| formula | system | functional | remark | core-level Ta 4f7/2 binding energy (from the Fermi level, calibrated to one measured line) [eV] | core-level Ta 4f7/2 binding-energy shift (relative to the substrate's own line) [eV] |
|---|---|---|---|---|---|
| bare Ta(110) | surface Ta atom (bonded to 10 Ta, and to 2 Cl of the adsorbate; 0.1 Å above the adsorbate-free surface's top heavy atom) beside the adsorbed product of the step WCl5 → WCl4* + Cl*, coverage 0.81 per nm² | RPBE ΔSCF on r2SCAN+rVV10 geometries | its lab check passed, but had no case like this; the product may have lower forms | 22.16 | 0.59 |